First-principles data

Crystal	Functional	Remark	Result
MgTiO3(01-12)/Ta3N5(110) stack	r²SCAN+rVV10	-	work of separation 1.63 J m-2; shortest film–substrate distance 1.94 angstrom; interfacial dipole shift -0.604 eV
GaAs(100)/Ba2OTe(001) stack	r²SCAN+rVV10	-	work of separation 0.506 J m-2; shortest film–substrate distance 2.68 angstrom; interfacial dipole shift 1.30 eV
ThTe(110)/Hf3Si2(100) stack	r²SCAN+rVV10	-	work of separation 2.18 J m-2; shortest film–substrate distance 2.80 angstrom; work function of ThTe minus that of Hf3Si2 -0.789 eV
LaTe(100)/CeO2(111) stack	r²SCAN+rVV10	this method failed a lab check: work of separation	work of separation 1.74 J m-2
IrAs3(110)/Cu2CdGeTe4(110) stack, coincidence cell 2	r²SCAN+rVV10	-	work of separation 1.72 J m-2; shortest film–substrate distance 2.37 angstrom; interfacial dipole shift -0.239 eV
Au(111)/CdAs2O6(10-10) stack	r²SCAN+rVV10	this method failed a lab check: work of separation	work of separation 0.515 J m-2
BaTe3(100)/GaAs(111)A stack, coincidence cell 3	r²SCAN+rVV10	-	work of separation 0.795 J m-2; shortest film–substrate distance 2.54 angstrom; interfacial dipole shift 0.367 eV
Zr5Ge3(10-10)/LaCuO3(10-14) stack	r²SCAN+rVV10	-	work of separation 6.01 J m-2; shortest film–substrate distance 2.03 angstrom; work function of Zr5Ge3 minus that of LaCuO3 -1.94 eV
Cmcm ScSi(111) on Im-3m Mo(110)	r²SCAN+rVV10	-	work of separation 4.08 J m-2; shortest film–substrate distance 2.51 angstrom; work function of ScSi minus that of Mo -0.525 eV
Cu3Au(100)/WC(10-11) stack	r²SCAN+rVV10	-	work of separation 3.72 J m-2; shortest film–substrate distance 2.05 angstrom; work function of Cu3Au minus that of WC 0.354 eV
KZnF3(110)/La2TiO5(100) stack	r²SCAN+rVV10	-	work of separation 1.59 J m-2; shortest film–substrate distance 1.95 angstrom; interfacial dipole shift 1.40 eV
hexagonal La(0001)/CaO(100) stack	r²SCAN+rVV10	this method failed a lab check: work of separation	work of separation 0.749 J m-2